Crystal	Case	Method	Remark	Result
amorphous ternary oxide containing gallium and zinc in a mole ratio of 1 to 2	Zn atom (bonded to 4 O; 3.70 Å from the defect) at an O vacancy holding one H (charge -1; as H on metal; the missing O was bonded to 1 Ga and 2 Zn; nearest metals Zn at 1.5 Å, Ga at 1.6 Å, Zn at 1.9 Å, Ga at 3.2 Å and Zn at 3.2 Å)	HSE06 on r2SCAN geometries	such values missed their lab check; a learned potential made the glass; metals trap two of the electrons, and in HSE06 such forms are almost never as stable as charge +1	⁶⁷Zn quadrupole coupling C_Q (eQV_zz/h) 19.3 MHz
amorphous ternary oxide containing gallium and zinc in a mole ratio of 1 to 5	Zn atom (bonded to 4 O at 1.91 to 2.08 Å), melt-quench model no. 7, without defects	LAK on r2SCAN geometries	such values missed their lab check; a learned potential made the glass	⁶⁷Zn quadrupole coupling C_Q (eQV_zz/h) -24.8 MHz
a-In–Ga–Zn–O with cation ratio In:Ga:Zn = 1:1:4	Zn atom (bonded to 4 O; 3.61 Å from the defect) at an O vacancy holding one H (charge -1; as H on metal; the missing O was bonded to 2 Ga and 2 Zn; nearest metals Zn at 1.3 Å, Ga at 1.9 Å, Ga at 2.4 Å, Zn at 2.5 Å and Zn at 2.9 Å)	HSE06 on r2SCAN geometries	such values missed their lab check; a learned potential made the glass; metals trap two of the electrons, and in HSE06 such forms are almost never as stable as charge +1	⁶⁷Zn quadrupole coupling C_Q (eQV_zz/h) 13.2 MHz
amorphous In-Ga-Zn oxide (In:Ga:Zn = 1:1:2)	Zn atom (bonded to 4 O; 2.35 Å from the defect) at an O vacancy with one H 3.1 Å away (charge -1; as H on metal; the missing O was bonded to 1 In, 1 Ga and 2 Zn; the metals nearest to the vacant site are In at 1.7 Å, In at 2.1 Å, Zn at 2.2 Å, Ga at 2.7 Å and Zn at 3.2 Å)	HSE06 on r2SCAN geometries	such values missed their lab check; a learned potential made the glass; metals trap two of the electrons, and in HSE06 such forms are almost never as stable as charge +1; includes a lasting rearrangement of the glass	⁶⁷Zn quadrupole coupling C_Q (eQV_zz/h) 30.2 MHz
amorphous In-Ga-Zn oxide (In:Ga:Zn = 1:3:2)	Zn atom (bonded to 4 O; to 5 O without the defect; 3.29 Å from the defect) at an O vacancy holding one H (charge +1; as H on metal; the missing O was bonded to 2 Ga and 1 Zn; nearest metals Ga at 1.8 Å, Zn at 2.0 Å, Ga at 2.8 Å, Zn at 3.3 Å and Ga at 3.5 Å)	r2SCAN	such values missed their lab check; a learned potential made the glass; includes a lasting rearrangement of the glass	⁶⁷Zn quadrupole coupling C_Q (eQV_zz/h) -40.8 MHz; quadrupolar asymmetry parameter η_Q 0.50
amorphous ternary oxide containing indium and zinc in a mole ratio of 1 to 2	Zn atom (bonded to 4 O; 3.93 Å from the defect) at an O vacancy (charge 0; the missing O was bonded to 2 In and 2 Zn; nearest metals In at 1.7 Å, Zn at 2.1 Å, Zn at 2.4 Å, In at 2.6 Å and Zn at 3.2 Å)	LAK on r2SCAN geometries	such values missed their lab check; a learned potential made the glass; it may ionize in a larger cell	⁶⁷Zn quadrupole coupling C_Q (eQV_zz/h) 22.8 MHz
amorphous ternary oxide containing indium and zinc in a mole ratio of 1 to 5	Zn atom (bonded to 4 O; 2.35 Å from the defect) at an O vacancy holding two H (charge +2; as one H on metal and a hydroxyl; the missing O was bonded to 4 Zn; nearest metals Zn at 1.9 Å, Zn at 2.0 Å, Zn at 2.2 Å, Zn at 2.4 Å and Zn at 2.7 Å)	HSE06 on r2SCAN geometries	such values missed their lab check; a learned potential made the glass; the sign means little, as η is near 1	⁶⁷Zn quadrupole coupling C_Q (eQV_zz/h) 29.2 MHz
amorphous Ga-Zn oxide (Ga:Zn = 1:1)	Zn atom (bonded to 4 O at 1.93 to 2.09 Å), defect-free, quenched sample 7	r2SCAN with semicore states	such values missed their lab check; a learned potential made the glass	⁶⁷Zn quadrupole coupling C_Q (eQV_zz/h) -15.4 MHz
a-In–Ga–Zn–O with cation ratio In:Ga:Zn = 2:1:3	Zn atom (bonded to 4 O; 3.56 Å from the defect) at interstitial H (charge +1; as a hydroxyl; nearest metals Ga at 2.4 Å, Zn at 2.6 Å, Zn at 2.7 Å, In at 2.7 Å and Ga at 3.0 Å)	LAK on r2SCAN geometries	such values missed their lab check; a learned potential made the glass	⁶⁷Zn quadrupole coupling C_Q (eQV_zz/h) 21.7 MHz
a-In–Ga–Zn–O with cation ratio In:Ga:Zn = 1:3:6	Zn atom (bonded to 4 O at 1.96 to 2.09 Å), melt-quench model no. 6, without defects	r2SCAN with semicore states	such values missed their lab check; a learned potential made the glass	⁶⁷Zn quadrupole coupling C_Q (eQV_zz/h) 50.3 MHz
a-In–Ga–Zn–O with cation ratio In:Ga:Zn = 3:2:1	Zn atom (bonded to 4 O; 2.54 Å from the defect) at interstitial H (charge -1; as a hydroxyl; nearest metals Ga at 2.4 Å, Ga at 2.5 Å, Zn at 2.5 Å, In at 2.7 Å and In at 2.7 Å)	HSE06 on r2SCAN geometries	such values missed their lab check; a learned potential made the glass; it may ionize in a larger cell; metals trap two of the electrons, and in HSE06 such forms are almost never as stable as charge +1	⁶⁷Zn quadrupole coupling C_Q (eQV_zz/h) 24.8 MHz
amorphous ternary oxide containing indium and zinc in a mole ratio of 1 to 3	Zn atom (bonded to 4 O; 3.60 Å from the defect) at an O vacancy (charge 0; the missing O was bonded to 4 Zn; nearest metals Zn at 1.2 Å, Zn at 1.5 Å, Zn at 2.6 Å, Zn at 3.0 Å and Zn at 3.0 Å)	LAK on r2SCAN geometries	such values missed their lab check; a learned potential made the glass; it may ionize in a larger cell; includes a lasting rearrangement of the glass	⁶⁷Zn quadrupole coupling C_Q (eQV_zz/h) 16.9 MHz
amorphous In-Zn oxide (In:Zn = 2:1)	Zn atom (bonded to 5 O at 1.95 to 2.39 Å), defect-free, quenched sample 5	LAK on r2SCAN geometries	such values missed their lab check; a learned potential made the glass	⁶⁷Zn quadrupole coupling C_Q (eQV_zz/h) -35.6 MHz
amorphous ternary oxide containing gallium and zinc in a mole ratio of 2 to 1	Zn atom (bonded to 4 O; 2.21 Å from the defect) at interstitial H (charge -1; as a hydroxyl; nearest metals Zn at 2.2 Å, Zn at 2.5 Å, Ga at 2.5 Å, Ga at 2.7 Å and Ga at 2.7 Å)	r2SCAN	such values missed their lab check; a learned potential made the glass; the structure isn't a minimum in HSE06; metals trap two of the electrons; includes a lasting rearrangement of the glass	⁶⁷Zn quadrupole coupling C_Q (eQV_zz/h) 25.5 MHz; quadrupolar asymmetry parameter η_Q 0.35
a-In–Ga–Zn–O with cation ratio In:Ga:Zn = 1:4:1	Zn atom (bonded to 4 O at 1.89 to 2.15 Å), melt-quench model no. 5, without defects	r2SCAN with semicore states	such values missed their lab check; a learned potential made the glass	⁶⁷Zn quadrupole coupling C_Q (eQV_zz/h) -30.3 MHz
amorphous InGaZnO4 (cooled at 270 K/ps)	Zn atom (bonded to 4 O; 3.98 Å from the defect) at interstitial H (charge +1; as a hydroxyl; nearest metals Zn at 2.6 Å, In at 2.6 Å, In at 2.7 Å, Zn at 2.9 Å and Ga at 3.2 Å)	r2SCAN	such values missed their lab check; a learned potential made the glass; includes a lasting rearrangement of the glass	⁶⁷Zn quadrupole coupling C_Q (eQV_zz/h) 25.0 MHz; quadrupolar asymmetry parameter η_Q 0.78